DFT results

We ran DFT (r2SCAN) on BaCuScS3(130) surface in Cmcm and found that its ionisation energy is 4.03 eV.

We ran DFT (r2SCAN) on Ag2F3(10-14) surface in R-3c (remark: perhaps lowered by a distortion) and found that its surface energy σ is 0.24 J/m^2.

We ran hybrid DFT (HSE06) on CoAl2F9 in P-3m1 and found that its total magnetic moment per atom is 0.00 μ_B/atom.

We ran DFT (r2SCAN) on Ni5GaAs in P4/mmm and found that its total magnetic moment per atom is 0.00 μ_B/atom.

We ran r²SCAN+D4 on C2F6(001) surface in C2/m and found that its ionisation energy is 9.77 eV.

In the lab, LaC2 (I4/mmm) shows a density of 5.29 g/cm³ (tetragonal, 298 K). When tetragonal LaC2 is calculated with DFT (r2SCAN), the density ρ is 5.26 g/cm3, the energy above the lowest-energy combination of other phases is -16 meV/atom, the E_coh per atom is 6.71 eV/atom and the N(E_F) is 0.33 per eV per atom.

Measurements on TaGe2 (P6222) find a density of 11.392 g/cm³ (CrSi2 type, X-ray density). When TaGe2 in P6222 is calculated with DFT (r2SCAN), the density ρ is 11.26 g/cm3, the E_coh per atom is 5.44 eV/atom and the N(E_F) is 0.39 per eV per atom.

When LaAsP4 in P21/m is calculated with r²SCAN+rVV10, the mean atomic volume is 22.7 Å³/atom.

We ran DFT (r2SCAN) on ThMn2Ge2 in I4/mmm and found that its G is 64 GPa and its modulus of elasticity in tension is 158 GPa.

We ran DFT (r2SCAN) on Ba8As5H in C2 and found that its total magnetic moment per atom is 0.00 μ_B/atom.

In the lab, ZnSiAs2 (I-42d) shows a smallest direct gap of 2.12 eV (300 K, reflectance spectra). We ran evGW0 from r²SCAN on chalcopyrite ZnSiAs2 and found that its smallest direct gap from eigenvalue self-consistent GW0 is 1.98 eV.

When Sc2Ni3Si4 in Cmce is calculated with DFT (r2SCAN), the density ρ is 5.20 g/cm3, the energy above the lowest-energy combination of other phases is 25 meV/atom, the E_coh per atom is 5.29 eV/atom and the N(E_F) is 0.46 per eV per atom.

We ran DFT (r2SCAN) on SrRhCd in Pnma and found that its total magnetic moment per atom is 0.00 μ_B/atom.

We ran DFT (r2SCAN) on CaLuMn4Si4 in P4/mmm and found that its total magnetic moment per atom is 0.00 μ_B/atom.

We ran hybrid DFT (HSE06) on InGeTe3 in R-3 and found that its calculated smallest direct band-gap energy E_g,dir is 1.28 eV and its calculated band gap with SOC is 0.95 eV.

When Ti2TaSn(331) surface in Fm-3m is calculated with DFT (r2SCAN), the surface energy σ is 1.95 J/m^2.

We ran r²SCAN+U+rVV10 on NdCu3Fe4O12 in Im-3 (remark: 4f levels left out) and found that its calculated smallest direct band-gap energy E_g,dir is 0.99 eV.

Measurements on La2O3 (A-type hexagonal, P-3m1) find a formation enthalpy of -1790 kJ/mol (298 K). When C-type La2O3 is calculated with DFT (r2SCAN), the ΔH_f is -3.68 eV/atom.

When ScPO4·2H2O in P21/c is calculated with r²SCAN+rVV10, the total magnetic moment per atom is 0.00 μ_B/atom.

We ran DFT (r2SCAN) on the (01-18) surface of Fe6Ga in R-3m and found that its surface energy σ is 2.36 J/m^2.

When Cu2CdSnSe3S in Cm is calculated with DFT (r2SCAN), the mass fraction released as Se in the first step is 15.7 %.

When Li2Fe(CO3)2 in P21/c is calculated with DFT (r2SCAN), the density ρ is 2.23 g/cm3, the energy above the lowest-energy combination of other phases is 69 meV/atom and the E_coh per atom is 5.35 eV/atom.

When FePt5 in Cmmm is calculated with DFT (r2SCAN), the G is 90 GPa and the modulus of elasticity in tension is 242 GPa.

When Sc3SiTe2 in C2/m is calculated with DFT (r2SCAN), the ΔH_f is -1.20 eV/atom.

Measurements on GeSe (Pnma) find a formation enthalpy of -50.3 kJ/mol (298.15 K, fluorine combustion calorimetry). We ran r²SCAN+rVV10 on rhombohedral GeSe and found that its ΔH_f is -0.19 eV/atom.

We ran r²SCAN+rVV10 on TmNiSn in Pnma and found that its G is 48.6 GPa and its modulus of elasticity in tension is 127 GPa.

We ran DFT (r2SCAN) on K2LiInF6(100) surface in Fm-3m and found that its surface energy σ is 0.43 J/m^2.

We ran DFT (r2SCAN) on FeAsS in P21/c and found that its ΔE_rxn for S(s) loss is 0.67 eV per S atom and its mass fraction released as S in the first step is 9.8 %.

We ran LDA against the same mixture relaxed again on W2C in Pbcn (compare: mixture) and found that its LDA energy relative to the mixture of competing phases is 65 meV/atom.

We ran DFT (r2SCAN) on Zn3Al2Se6 in R3 and found that its bulk modulus B_0 is 46 GPa.

When K2PdF5 in P4/mmm is calculated with r²SCAN+rVV10, the maximum local magnetic moment is 0.41 μB, the magnetic polarization J is 0.00 T and the energy of the lowest non-ferromagnetic order relative to the ferromagnetic state is -41 meV per magnetic atom.

We ran GW (G0W0@r²SCAN) on Pd2SeI2 in I41/amd (start: r²SCAN) and found that its calculated electronic band gap is 1.50 eV.